DFT results

According to ωB97X-D3(BJ), the homogeneous gas-phase protolytic reaction between Ti(CH₃)Cl₃ and H₂O₂ producing Ti(CH₃)(OOH)Cl₂ and HCl has a r_Ti–O (new bond in product 1) of 1.85 Å, a Mayer bond order (MBO) of the newly formed Ti–O bond in the first product of 1.27, a Hirshfeld charge of Ti in the first product of 0.47 e, a distance between the newly bonded H and Cl atoms in the second product of 1.28 Å and a H–Cl Mayer bond order in the second product (new bond) of 0.99.
According to harmonic transition-state theory on r²SCAN+rVV10//rev-vdW-DF2, Ti(CH₃CH(CH₃)OH)(NH₂)* → Ti(NH₂)* + CH₃CH(CH₃)OH* on the N/Ti-terminated TiN(100) surface (remark: the same calculation in rev-vdW-DF2 missed its lab check on barriers; only an estimate, as no saddle converged) has a log₁₀ of the forward rate constant kf (s⁻¹) at 200 °C of 7.2, a log₁₀ of the forward rate constant kf (s⁻¹) at 300 °C of 8.2 and a log₁₀ of the forward rate constant kf (s⁻¹) at 400 °C of 8.8.
According to rev-vdW-DF2, the reaction Al(CH3)2Cl* → Al(CH3)Cl* + CH3* on Al/Ni-terminated NiAl(110) precovered with 3.0 (EtCp) per nm² (1.64 nm² cell) has an Al-C separation at the saddle point for the dissociating bond of 2.80 Å, an imaginary frequency of the transition state (magnitude, rigid slab) of 76 cm^-1, a q_Bader(ads) at the TS of -0.17 e and a change in forward activation energy on including zero-point energy of -0.03 eV.
According to DFT-r2SCAN, an Al–C defect pair (AlSi–CSi) in beta-Si₃N₄ (P6₃/m) (overall spin moment 0 μB when the defect charge is -1, 1 μB when it is -2) (remark: the pair isn't bound at some charges; this method missed its lab check) has a (-/2-) defect level above the top of the valence band of 3.82 eV and a (-/2-) defect level below the bottom of the conduction band of 1.17 eV.
According to TASK, interstitial H in the Si₂N₂O/Si(001) interface region (depth of 0.1 Å in amorphous Si₂N₂O from interface 2, 1 N neighbor(s) in charge state +1, 1 Si neighbor(s) in charge state -1) (remark: one site in one model; a metastable level in HSE06; its depth differs with its charge; the same calculation in HSE06 missed its lab check) has a defect level (0/-1) above EV of silicon of 0.13 eV.
According to r²SCAN+rVV10//rev-vdW-DF2, solid Hf(C17H29)(C7H7) (C17H29 has SMILES CC(C)(C)c1cc(C(C)(C)C)[c-](C(C)(C)C)c1, C7H7 has SMILES C1=CC=C[CH-]C=C1) (hypothetical molecular crystal, P21/c, primitive cell containing 4 f.u., structure prototype: the Zr analog) (remark: the same calculation in rev-vdW-DF2 missed its lab check on differences between like compounds) has a sublimation energy excluding zero-point and thermal contributions of 138.4 kJ mol⁻¹ and a sublimation enthalpy at 298 K from the static energy with a −2RT correction of 133.4 kJ mol⁻¹.
At the r²SCAN ΔSCF level, an In atom (neighbours O at 2.07, 2.10, 2.12, 2.21 and 2.22 Å; nearest metal Zn at 3.15 Å) in non-crystalline In–Ga–Zn oxide with [In]:[Ga]:[Zn] = 2:1:1 (pristine, quenched model 8) (remark: not checked against measurements; a learned potential made the glass) shows an In 3d core-level binding energy shift relative to the In average in the defect-free film of -0.09 eV.
According to RPBE on rescaled r²SCAN geometries, the In-Mn pair (In on Ag's site and Mn on Ag's site) in Ag (Fm3̄m) (separated by 2.97 Å, their lattice sites by 2.90 Å, 4 host atoms adjacent to both, 108-site supercell) (remark: the same calculation in r2SCAN missed its lab check on indium's pairs in Cu and Ag) has an Eb (positive if bound) of 0.004 eV.
At the DFT-r2SCAN level, interstitial F in Nb4N3 (I4/mmm) (F takes a site of N and pushes that atom out, under 1 bar of F2, if no compound forms) (remark: not checked against measurements; the lowest interstitial has a host atom off its site, which may take a high barrier to reach; beyond the dilute limit, so only a formal value) shows a log10 of the fluorine solubility (atoms per host atom) at 100 °C of 11.5, a log10 of the fluorine solubility (atoms per host atom) at 400 °C of 4.7 and a log10 of the fluorine solubility (atoms per host atom) at 800 °C of 1.6.
At the PBEsol on r²SCAN geometries level, La migration by the vacancy mechanism in RhAl (Pm-3m) (on Rh's site, paired with a vacancy of Rh) (remark: not checked against measurements; an upper bound; activation energies built on it missed their lab check) shows an activation energy for migration in three dimensions of 3.33 eV and a highest saddle-point energy for solute jumps, relative to the most stable solute–vacancy pair of 0.59 eV.
According to DFT-HSE06, substitutional Pt on the Ba site (PtBa) in tetragonal BaTiO₃ (remark: the perfect host is probably unstable at 0 K; a further charge may be stable) has a highest stable defect charge state of 6 e and a q_min (lowest stable charge state) of 0.00 e.
At the HSE06 on r²SCAN geometries level, Si (Fd-3m) with V on 3.12% of the Si sites (1.5×10²¹ cm⁻³) (periodic array of neutral dopants, at the undoped r2SCAN lattice, no spin-orbit coupling) (remark: not checked against measurements; its carriers are neither clearly free nor bound; the valence band edge is ill-defined) shows a first moment of the majority-spin V d-derived conduction-band level, measured from the VBM of 1.70 eV, a low-energy edge of the majority-spin vanadium d level in the conduction band, referenced to the valence band top of 1.67 eV, a maximum energy of the majority-spin V d-like conduction-band resonance above E_VBM of 1.77 eV, a filling of the majority-spin vanadium d level in the conduction band of 0.0 % and a V character of the majority spin V d-derived conduction-band level of 55 %.